First-principles data

Task: estimate the r2SCAN result for KLiHgS₂ in I4̄m2.
Answer: mean Bader charge on potassium atoms 0.85 e, mean Bader charge on lithium atoms 0.89 e, mean Bader charge on mercury atoms 0.36 e and mean Bader charge on sulfur atoms -1.05 e

Task: estimate the r2SCAN result for CaHf2Pd3 in P4/mmm.
Answer: mean Bader charge on calcium atoms 1.34 e, mean Bader charge on hafnium atoms 1.68 e and mean Bader charge on palladium atoms -1.57 e

Task: estimate the r2SCAN result for MnPd₆Cu₂ in C2/m.
Answer: mean Bader charge on manganese atoms 0.94 e, mean Bader charge on palladium atoms -0.22 e and mean Bader charge on copper atoms 0.20 e

Q: What does r2SCAN give for Sr3Ce2UN6 in C2/m?
A: The mean Bader charge on strontium atoms is 1.42 e, the mean Bader charge on cerium atoms is 1.92 e, the mean Bader charge on uranium atoms is 2.32 e and the mean Bader charge on nitrogen atoms is -1.74 e.